Calculated properties

## Ag4Cu3 in C2/m, (001) surface, 15.1 Å film
HSE06 hybrid DFT results
density of states N(E) averaged over approximately EF ± 0.2 eV: 0.234 states/eV per atom

## Au2SnBi in Pmmn, #59
r²SCAN+SOC results
density of states N(E) averaged over approximately EF ± 0.2 eV: 0.394 states/eV per atom

## Ga8N7P in Cm, #8, V_{Ga}^0 (site 2 of 6), 32-atom cell
MS1 results
computed ε(lowest unoccupied) − ε(highest occupied): 0.000 eV

## ZnBr2 in I-42d, Ga substituting for Zn, 1 in 10
r2SCAN meta-GGA results
cell parameter a: 5.838 Å
cell parameter along the c axis: 10.77 Å
mean dopant-site bond length (CN = 4): 2.601 Å
relative change in volume per atom: 1.597 %

## TaNb14Rh in P4/mmm, #123, V_{Nb}^0 (site 4 of 5), 32-atom cell
HSE12s results
density of states N(E) averaged over approximately EF ± 0.4 eV: 0.889 states/eV per atom

## SrCuMnTe3 in P21/m, #11
r2SCAN meta-GGA results
separation of the closest pair of atoms: 2.619 Å

## Co8Ga in I4/mmm, #139, (001) facet, 5.2 Å film
PBEsol+DMFT results
largest long-lived d-shell local moment in the paramagnetic state: 1.382 Bohr magnetons
largest instantaneous d-electron local moment: 1.791 Bohr magnetons
quasiparticle mass enhancement 1/Z: 3.723

## alpha-PbO2-type tin(IV) oxide, Na_{Sn}, 1 in 8
r2SCAN meta-GGA results
cell parameter a: 4.703 Å
cell length b: 5.917 Å
cell parameter along the c axis: 5.299 Å
mean dopant-site bond length (CN = 6): 2.246 Å
relative change in volume per atom: 3.578 %

## TiNb15 in Pm-3m, neutral Nb vacancy (site 4 of 4), 32-atom cell, Nb-rich
PET-MAD-S 1.6 (machine-learned potential) results
E_form: 2.6 eV

## hcp nickel, Sn_{Ni}, 1 in 36
DFT (PBEsol) results
remark: doubtful
net spin magnetic moment per cell: 20.05 Bohr magnetons

## Sc3Se2S2 in C2/m, (001) surface, 12.8 Å film
r2SCAN meta-GGA results
surface formation energy: 0.5 J/m²

## TaWMoCo9 in R3m, #160, Zr_{Ta}, 1 in 4
DFT (PBEsol) results
energy of substitution: 0.3 eV

## Sc5GeSe5 in C2/m, #12
PET-OMat-S (machine-learned potential) results
shear modulus (VRH average): 45.32 GPa
Hill-averaged Young's modulus: 111.0 GPa
ν (Hill average): 0.225
aggregate compressional wave velocity VP: 5.219 km/s
polycrystalline transverse sound velocity: 3.109 km/s
Debye temperature from elastic constants: 364.1 K

## NiAs-type magnesium telluride in P63/mmc, #194, Ta_{Mg}, 1 in 36
DD-r²SCANH results
remark: doubtful
computed largest energy gap near the Fermi level: 1.020 eV
observed: undoped MgTe (phase not stated): band gap 3.49 eV

## Ti2HgCl4 in C2/m, #12
r²SCAN+rVV10 results
remark: doubtful: it includes the strain energy of another functional's geometry
ΔHf: -1.5 eV/atom

## Mn2IrGa in P4/mmm, #123, Ge_{Ga}, 1 in 8
DFT (PBEsol) results
remark: not the ground state
cell parameter a: 3.664 Å
cell parameter along the c axis: 3.824 Å
mean dopant-site bond length (CN = 12): 2.627 Å
relative change in volume per atom: 0.098 %

## HfPdGa in P-62c, Li substituting for Pd (10-fold site), 1 in 12
HSE06 hybrid DFT results
density of states N(E) averaged over approximately EF ± 0.4 eV: 0.264 states/eV per atom

## Nb3VTe8 in R-3m, sheet, 2 layers
r²SCAN+D3(BJ) results
remark: not the ground state
computed energy band gap: 0.0 eV

## Y3GeC in Cmcm, #63, V_{Ge}^0, 30-atom cell, from the pure elements
HSE06 hybrid DFT results
remark: doubtful: it includes the strain energy of another functional's geometry
E_form: 2.7 eV

## Mo3WTe8 in Pm, #6
r²SCAN+D3(BJ) results
crystal density: 7.987 g/cm^3
average distance from each atom to its closest neighbor: 2.735 Å
cell parameter a: 6.305 Å
cell length b: 3.498 Å
cell parameter along the c axis: 14.07 Å
β (conventional cell): 90.02 °

## HfNb2Sb in Cmcm, #63, (001) facet, 3.6 Å film
AM05 results
density of states N(E) averaged over approximately EF ± 0.2 eV: 1.242 states/eV per atom

## CdZn4Te5 in Cm, #8, (010) facet, 8.7 Å film
HSE06 hybrid DFT results
computed minimum direct band gap: 2.554 eV

## Mg5CdY8Ag2 in I4/mmm, #139
r2SCAN meta-GGA results
cell volume per atom: 26 Å³/atom

## BeHgS2 in Pmn21, (010) surface, 22.9 Å film
HSE06 hybrid DFT results
average distance from each atom to its closest neighbor: 2.194 Å
geometric slab thickness excluding atomic radii: 21.08 Å
separation of the closest pair of atoms: 2.063 Å

## Rb2PdPtO4 in Pm, #6, V_{O}^0 (site 1 of 2), 32-atom cell, from the pure elements
DFT (PBEsol) results
remark: doubtful: it relaxed to a cell whose proportions differ from the given one's by over 8%
E_form: 2.8 eV

## SrIr4In6 in I-42m, #121, (001) facet, 5.0 Å film
MS0 results
remark: doubtful: it includes the strain energy of another functional's geometry
surface formation energy: 1.5 J/m²

## ZrTiSn in P31m, #157, V_{Ti}^0, 27-atom cell
HSE06 hybrid DFT results
density of states N(E) averaged over approximately EF ± 0.4 eV: 0.599 states/eV per atom

## Ti2Al2Hf2C5 in R-3m, #166, V_{Ti}^0, 33-atom cell
r2SCAN meta-GGA results
average outward relaxation of the first-neighbor shell around the defect: 0.172 Å
displacement d_max of the most displaced host atom: 0.186 Å

## NiAuSn2 in Pmmn, #59, (100) facet, 3.8 Å film
HSE06 hybrid DFT results
remark: doubtful: it includes the strain energy of another functional's geometry
surface formation energy: 0.8 J/m²

## Cu7In6 in R-3m, #166
PET-MAD-S 1.6 (machine-learned potential) results
cell volume per atom: 16 Å³/atom

## Na2CdSTe in P3m1, #156, (11-20) facet, 6.8 Å film
r²SCAN+SOC results
EA: 2.9 eV

## MgCdSSe in P3m1, #156, (11-20) facet, 8.3 Å film
HSE12 results
ionization energy: 7.1 eV